DFT results

| Formula | Space group | Case | Method | Remark | Substitution energy [eV] |
|---|---|---|---|---|---|
| Ti4InC2P | P-6m2 | magnesium at the titanium position (site 2 of 2), sublattice concentration 1/16 | LDA | doubtful: it includes the strain energy of another functional's geometry | 2.4 |